{"formula": "Ge2ZrTiO6", "sg": "Amm2", "xc": "HSE06", "calculated minimum direct band gap [eV]": 2.562}